First-principles data

[HSE06] AgCu₂ (Immm): density of states N(E) averaged over approximately EF ± 0.2 eV = 0.221 states/eV per atom, mean Fermi speed = 12.73 10⁵ m/s
[HSE06] ordered BeSnP₁.₅As₀.₅ (C2): average volume per atom = 20.3 A^3/atom
[r2SCAN] Ag₃PdNi (P2/m): density of states N(E) averaged over approximately EF ± 0.2 eV = 0.501 states/eV per atom, largest local magnetic moment (spin contribution) = 0.819 μB
[r2SCAN] La₅C (R3̄m): incompressibility = 29 GPa
[r2SCAN+SOC] Mo₂Sn₃Pb (Fmm2): E_f = 0.16 eV/atom
[MACE-MPA-0 (machine-learned potential)] Ag₂AsS₃ (Imm2): average volume per atom = 23.1 A^3/atom
[PBEsol] Mn₃CuN (P4̄m2), cell parameters taken from Mn₃GaN: magnetization M = 0.00 μB/atom
[r2SCAN] Ag₃AuTe₂ (R32): E_f = -0.05 eV/atom